Calculated properties

Crystal; Case; Theory; Remark; E_des(etch product) [eV]
surface-fluorinated bixbyite Y₂O₃(111) (F coverage: 3.1 atoms/nm²); reaction Y(OCH3)2* + F* → Y vacancy + YF(OCH3)2(g) at a top Y atom (originally bonded to 3 O and 3 F), periodic surface cell, 1.94 nm² in area; RPBE//r²SCAN+rVV10; not checked against measurements; 5.78
GaF₃(011̄2) surface with one added formula unit of GaF₃; reaction GaI* + 2 F* → GaF2I(g) at the added Ga atom (originally bonded to 6 F), periodic surface cell, 2.01 nm² in area; HSE06-D3(BJ)//r²SCAN+rVV10; not checked against measurements; 2.42
α-Al₂O₃(0001) slab with a fluorinated surface holding 10.2 F per nm²; reaction Al(CH3COO)2* + F* → Al vacancy + AlF(CH3COO)2(g) at a top Al atom (originally bonded to 3 F and 3 O), surface: rebuilt, cell area: 1.37 nm²; rev-vdW-DF2//r²SCAN+rVV10; "not checked against measurements; the surface has many rebuilt forms, and lower ones may exist"; 5.49
α-AlF3(01-12) at its sixfold site; reaction Al(Me2amd)3* → Al vacancy + Al(Me2amd)3(g) (Me2amd = N,N'-dimethylacetamidinate) at a top Al atom (originally bonded to 6 F), 1.92 nm² cell; r²SCAN+rVV10; "not checked against measurements; a state may be metastable"; 4.47
δ-ZnCl2(100); reaction Zn(PEt3)* + 2 Cl* → Zn vacancy + ZnCl2(PEt3)(g) at a top Zn atom (originally bonded to 4 Cl), 1.82 nm² cell; RPBE//r²SCAN+rVV10; not checked against measurements; 0.51
(111)-oriented CaF₂ surface; reaction Ca(Me2amd)* + F* → Ca vacancy + CaF(Me2amd)(g) (Me2amd = N,N'-dimethylacetamidinate) at a top Ca atom (originally bonded to 7 F), periodic surface cell, 1.52 nm² in area; r²SCAN+rVV10; not checked against measurements; 5.49
(111) surface of nickel with one adatom; reaction Ni(CO)* → Ni(CO)(g) at the added Ni atom (originally bonded to 3 Ni), periodic surface cell, 1.30 nm² in area; r²SCAN+rVV10; not checked against measurements; 3.38
fivefold site of ScF₃(100); reaction Sc(CF3COO)* + 2 F* → Sc vacancy + ScF2(CF3COO)(g) at a top Sc atom (originally bonded to 5 F), periodic surface cell, 1.62 nm² in area; RPBE//r²SCAN+rVV10; "not checked against measurements; includes a rearrangement of the surface; the vacancy's form may be peculiar to r2SCAN+rVV10"; 4.62
ZnF₂(110) surface with one added formula unit of ZnF₂; reaction Zn(OCH3)* + F* → ZnF(OCH3)(g) at the added Zn atom (originally bonded to 5 F), periodic surface cell, 1.65 nm² in area; rev-vdW-DF2//r²SCAN+rVV10; not checked against measurements; 2.08
CuCl(110); reaction Cu(dmae)* → Cu vacancy + Cu(dmae)(g) (dmae = 2-dimethylaminoethoxide) at a top Cu atom (originally bonded to 3 Cl), 1.60 nm² cell; r²SCAN+rVV10; "not checked against measurements; the whole slab distorted, so it may not be the real surface"; 3.61
fluorinated (1̄11)-oriented slab of monoclinic ZrO₂ with 18.0 × 10¹⁴ fluorine atoms per cm²; "reaction Zr(OCH3)2* + 2 F* → Zr vacancy + ZrF2(OCH3)2(g) at a top Zr atom (originally bonded to 6 F; already out on the surface, 6.4 Å from its lattice site), surface: rebuilt, cell area: 1.33 nm²"; RPBE//r²SCAN+rVV10; "not checked against measurements; includes a rearrangement of the surface; the surface has many rebuilt forms, and lower ones may exist; the surface is metastable, as it has a lower form"; -1.25
HfF4(-111); reaction Hf(Me2amd)3* + F* → Hf vacancy + HfF(Me2amd)3(g) (Me2amd = N,N'-dimethylacetamidinate) at a top Hf atom (originally bonded to 6 F), 1.78 nm² cell; HSE06-D3(BJ)//r²SCAN+rVV10; "not checked against measurements; a state may be metastable"; 3.38
(1̄11)-oriented HfF₄ surface; reaction Hf(CH3)* + 3 F* → Hf vacancy + HfF3(CH3)(g) at a top Hf atom (originally bonded to 6 F), periodic surface cell, 1.78 nm² in area; r²SCAN+rVV10; not checked against measurements; 2.81
(111)-oriented CdF₂ surface; reaction Cd(CO)* + 2 F* → Cd vacancy + CdF2(CO)(g) at a top Cd atom (originally bonded to 7 F), periodic surface cell, 1.50 nm² in area; RPBE//r²SCAN+rVV10; not checked against measurements; 2.34
beta-PbF₂ (111); reaction Pb(HCOO)* + F* → Pb vacancy + PbF(HCOO)(g) at a top Pb atom (originally bonded to 7 F), periodic surface cell, 1.35 nm² in area; RPBE//r²SCAN+rVV10; "not checked against measurements; may include a rearrangement of the surface; the vacancy's form may be peculiar to r2SCAN+rVV10"; 1.47
fluorinated anatase TiO₂(101), with 10.3 F per nm²; reaction TiH* + 3 F* → Ti vacancy + TiHF3(g) at a top Ti atom (originally bonded to 4 O and 2 F), periodic surface cell, 1.16 nm² in area; r²SCAN+rVV10; "not checked against measurements; a state may be metastable"; 3.74